DFT results

DFT-r2SCAN run on La₃PdCu₃ intermetallic (space group No. 63), (0 1 1) facet finished: surface energy γ = 1.0 J/m²
r²SCAN+rVV10 run on Rb₂Cu₂SnTe₄ (rubidium copper tin telluride) (space group No. 42) finished: heat of formation = -0.6 eV/atom
DFT-r2SCAN run on Ir16Si15As (space group Cm) finished: bulk modulus K = 221 GPa
DFT-HSE06 run on Sc₂SnTe (scandium tin telluride) (space group No. 63) finished: calculated electronic band gap = 0.0 eV